DFT results

The reaction SiH3Cl(g) → SiH2Cl* + H* (dissociative adsorption; SiH2Cl goes to the Ge atom and H to the Si atom) at neighbouring atoms of two dimers in one row (bare Si and bare Ge) on bare silicon (001) wafer surface, 2×1 reconstructed (2.36 nm² cell) was studied in r2SCAN+rVV10 (remark: a state with two lone dangling bonds may have a lower, spin-polarized form), where its product-state bond length of the newly formed Si–Ge bond equals 2.37 Å and its product-state bond length of the newly formed H–Si bond equals 1.49 Å.